{"compound": "AgTi5", "space_group": "P-6m2", "method": "r2SCAN+SOC", "volume [Å³/atom]": 17.3}
{"compound": "Sr2PdPt", "space_group": "R3m, No. 160", "method": "GGA-PBEsol", "elastic Debye temperature [K]": 140.5}
{"compound": "Sn5SSe3Te", "space_group": "R3m, No. 160", "method": "r²SCAN", "volume [Å³/atom]": 28.2}
{"compound": "Ba3SnS4O", "space_group": "R3m, No. 160", "method": "r²SCAN", "volume [Å³/atom]": 30.6}